First-principles data

Mo₃MnGa₂C₂ (space group P3m1, #156) by DFT-r2SCAN -> density of states within about 0.2 eV of the Fermi level 0.525 states/eV per atom, spin polarisation near the Fermi level -7.28 %, largest spin moment on one atom 2.610 μB